Calculations on the tetragonal La$_4$YSe$_5$ (1 1 0) surface (#139) (8.9 Å thin film) with r²SCAN+rVV10 yield a surface energy γ of 0.68 J m⁻². With r2SCAN, we obtain for monoclinic BiSbOS$_2$ (#8) a theoretical energy band gap of 1.55 eV. Calculations on the ThSi2-type uranium disilicide (1 0 0) surface (7.7 Å thin film) with HSEsol yield a theoretical energy band gap of 0.00 eV. Calculations on a neutral Mg-on-Au antisite (9-fold site) in SrMg6Au4 (P-6m2) (33-atom cell) with HISS yield an average DOS within approximately ±0.4 eV of the Fermi level of 0.382 states/eV per atom. Calculations on the tetragonal TiNbSb (0 0 1) surface (#129) (17.6 Å thin film) with HSE06 yield a theoretical energy band gap of 0.00 eV. With PBEsol, we obtain for YLu7C3N (Cm) a volume of 19.6 Å3/atom. Calculations on a neutral Co antisite on the Ti site in tetragonal TiCrCo$_2$ (#123) (32-atom simulation cell) with r²SCAN+rVV10 (remark: doubtful) yield an average DOS within approximately ±0.4 eV of the Fermi level of 0.461 states/eV per atom, a spin polarisation near the Fermi level of 50.67 %, a total magnetic moment per cell of 37.22 μ_B and a max. atomic spin moment m$_s$ of 2.467 μ_B. With PBEsol, we obtain for an In-for-Ta substitution in tetragonal Ta$_2$Co (#140) (1-in-16 replacement) a substitution energy E$_{sub}$ of 1.03 eV. Calculations on orthorhombic Hf$_2$Zr$_2$NbN$_5$ (#44) with r2SCAN yield a volume of 11.6 Å3/atom. Calculations on a Cu-for-Zn substitution (8-fold site) in orthorhombic Sr$_2$Ag$_4$Zn$_3$In (#21) (1-in-9 replacement) with r2SCAN yield an average DOS within approximately ±0.4 eV of the Fermi level of 0.446 states/eV per atom. With r²SCAN+D3(BJ)-ATM, we obtain for a neutral Se antisite on the Pd site in orthorhombic PdCu$_2$Se$_4$ (#74) (28-atom simulation cell) an average DOS within approximately ±0.4 eV of the Fermi level of 0.594 states/eV per atom. With PBEsol, we obtain for monoclinic Ca$_2$MnFe$_3$C$_4$ (#5) an average DOS within approximately ±0.4 eV of the Fermi level of 0.506 states/eV per atom and a ΔE$_{mix}$ vs. Fddd CaFe$_2$C$_2$ and Fddd CaMn$_2$C$_2$ of -5.364 meV atom⁻¹. Calculations on a neutral Al-on-Nb antisite in NbWAlC (P-3m1) (32-atom cell) with optB88-vdW yield an average DOS within approximately ±0.4 eV of the Fermi level of 0.421 states/eV per atom. With r²SCAN+D3(BJ), we obtain for a 2D slab of monoclinic AuNbS$_3$ (#11) (number of layers: 1) an electron affinity of 5.36 eV. With r2SCAN, we obtain for a Cu-for-Ge substitution (site 1 of 2) in monoclinic IrPd$_3$Ge$_2$Si$_2$ (#6) (1-in-8 replacement) an average DOS within approximately ±0.4 eV of the Fermi level of 0.254 states/eV per atom. Calculations on the (1 0 0) facet of tetragonal neptunium diarsenide (NpAs$_2$) (#129) (7.8 Å thin film) with PBEsol yield an average nearest-neighbor distance of 2.702 Å, a height difference between the highest and lowest nuclei in the film of 5.973 Å and a minimum atomic pair distance r$_{min}$ of 2.631 Å. Calculations on the tetragonal LaMnRuP$_2$ (1 0 0) surface (#119) (8.0 Å thin film) with r2SCAN yield an average DOS within approximately ±0.2 eV of the Fermi level of 0.528 states/eV per atom, a spin polarisation near the Fermi level of -32.45 % and a max. atomic spin moment m$_s$ of 3.111 μ_B. With HSE06, we obtain for Ba2SrCaTe4 (P2/m) a formation enthalpy of -1.96 eV/atom. Calculations on monoclinic Ti$_3$MoC$_4$ (#12) with r2SCAN yield a lattice constant a of 10.16 Å, a lattice constant b of 3.058 Å, a c-axis length of 5.294 Å, a mass density of 5.897 g/cm3, an average nearest-neighbor distance of 2.148 Å and a β angle of the conventional unit cell of 100.2 °. Calculations on hexagonal La$_{12}$PdAuIn$_4$ (#189) with HISS yield a theoretical energy band gap of 0.00 eV. With r2SCAN, we obtain for trigonal CsAgPbF$_6$ (#149) a lattice constant a of 6.154 Å and a c-axis length of 6.184 Å. With HSE06, we obtain for Fe4Pt3Ni (C2/m) (remark: doubtful: the cells may be in different spin or electronic states, so their differences needn't come from the stated change) an average DOS within approximately ±0.4 eV of the Fermi level of 0.357 states/eV per atom, a spin polarisation near the Fermi level of -48.27 % and a max. atomic spin moment m$_s$ of 3.478 μ_B. Calculations on a neutral vacant Ge site (next to 3 Hf and 6 Rh) in trigonal HfRhGe (#157) (27-site supercell, all Δμ = 0 relative to the elemental phases) with HSE06 (remark: doubtful: it includes the strain energy of another functional's geometry) yield a defect formation enthalpy ΔH$_f$ of 1.89 eV. Calculations on the orthorhombic NaSr$_3$Sb$_2$H (0 1 0) surface (#71) (12.2 Å thin film) with PBEsol yield a surface energy γ of 0.69 J m⁻². With r2SCAN, we obtain for a neutral Ir antisite on the Pd site in tetragonal Y$_5$Ir$_4$Pd (#123) (40-atom simulation cell) an average DOS within approximately ±0.4 eV of the Fermi level of 0.445 states/eV per atom. With HSE06, we obtain for Sn substituting for Ir in Hf2ZrIrN (Cmcm) (1 in 6) an average DOS within approximately ±0.4 eV of the Fermi level of 0.392 states/eV per atom. Calculations on a Br-for-Cl substitution in trigonal TlCoBiCl$_6$ (#149) (1-in-18 replacement) with HISS yield a theoretical max. energy gap near E$_F$ of 4.696 eV, a theoretical energy separation between the highest filled and lowest empty states of 4.696 eV, a total magnetic moment per cell of 9 μ_B and a max. atomic spin moment m$_s$ of 2.770 μ_B. With HSEsol, we obtain for the (010) surface of KHO (P21/c) (5.9 Å film) a theoretical energy band gap of 4.26 eV. With LDA, we obtain for Bi substituting for Zr in ZrTiTe4 (P2/m) (1 in 4) (remark: doubtful: it includes the strain energy of another functional's geometry) a substitution energy E$_{sub}$ of 2.98 eV. With r2SCAN, we obtain for tetragonal Ni$_5$InTe (#123) a lattice constant a of 3.728 Å and a c-axis length of 7.035 Å. With HISS, we obtain for the monoclinic In$_2$GaSb$_3$ (0 0 1) surface (#12) (16.8 Å thin film) (remark: doubtful: it includes the strain energy of another functional's geometry) a surface energy γ of 0.22 J m⁻². Calculations on a Cu-for-Pt substitution in orthorhombic La$_2$PtAuZn$_4$ (#38) (1-in-4 replacement) with LDA (remark: doubtful: it includes the strain energy of another functional's geometry) yield a substitution energy E$_{sub}$ of 1.63 eV.